Computed values

TaWS4 (P-6m2), neutral S vacancy (next to 3 Ta), 24-atom cell by vdW-DF (remark: doubtful) => near-Fermi-level density of states (DOS, window half-width ≈ 0.4 eV) 0.244 states/eV per atom